{"compound": "BAl3P2Sb2", "space_group": "Cm", "method": "HSEsol+SOC", "remark": "doubtful", "theoretical direct band gap [eV]": 0.296}
{"compound": "RbKAg₂Te₂", "space_group": "P3̄m1", "method": "PBEsol", "theoretical direct band gap [eV]": 0.445}
{"compound": "Hf₃GeO₈", "space_group": "P4̄3m", "method": "PBEsol", "theoretical direct band gap [eV]": 4.390}
{"compound": "Cs₂LiAlCl₆", "space_group": "Fm3̄m", "system": "at 1.5 GPa", "method": "evGW0@r2SCAN", "theoretical direct band gap [eV]": 7.241}